DFT results

* monoclinic Sr2Cu2Si (C2/c): r2SCAN worst-axis ρ0λ 95.1 ×10⁻¹⁶ Ω m²
* tetragonal YTi2Co2 (I4/mmm): r2SCAN dNN(Co–Co) 2.24 angstrom, nearest-neighbour bond length d(Ti–Co) 2.46 angstrom, nearest-neighbour bond length d(Y–Co) 3.13 angstrom
* CsLaBeSe3 (Cmcm): r2SCAN+rVV10 me* 0.75 m_e
* orthorhombic LiCuPaTe3 (Cmcm): r2SCAN+rVV10 Pa spin moment magnitude (with SOC) 0.81 μ_B
* monoclinic LaZn3Ga3 (P21/m): r2SCAN nearest-neighbour bond length d(Zn–Ga) 2.52 angstrom, dNN(Ga–Ga) 2.55 angstrom, dNN(Zn–Zn) 2.60 angstrom, nearest-neighbour bond length d(La–Ga) 3.14 angstrom
* MnPt3 (Cmmm): r2SCAN formation energy from the elements -0.46 eV/atom
* tetragonal RaSr2CoO5 (I4/mcm): HSE06 calculated band-gap energy 1.55 eV
* monoclinic FeCo4 (C2/m): r2SCAN reflectance (λ = 450 nm) 54 %, reflectance (λ = 550 nm) 51 %, reflectance (λ = 633 nm) 50 %, reflectance (λ = 650 nm) 51 %